Simulation summary

| Crystal | Symmetry | Theory | Hole eff. mass (directional harmonic avg.) [m_e] |
|---|---|---|---|
| ZnAgSeH | R3̄m | DFT (PBEsol) | 0.370 |